compound  symmetry  case  functional  result
ZnIO3Cl  R3, no. 146  wavelength: 532  at 532 nm, r2SCAN carried to HSE06's gap by Miller's rule  d_eff (532 nm, best phase-matching direction) 0.00 pm/V; nonlinear optical figure of merit d²/n³ for phase matching at 532 nm 0.00 pm²/V²; powder d_eff (λ = 532 nm) 4.56 pm/V; largest second-harmonic d coefficient for all-parallel polarisations at a fundamental wavelength of 532 nm 6.70 pm/V
AlInTi4C2  P-6m2, no. 187  -  r2SCAN  ρ 5.11 g/cc; ΔE vs. competing phases 3 meV per atom; DOS at EF 0.30 per eV per atom